At the r²SCAN level, CrVO4-type PVO4 (space group Cmcm) (-3.6% uniaxial strain along [100]) (remark: not the ground state) shows a magnetization M of 0.33 Bohr magnetons per atom.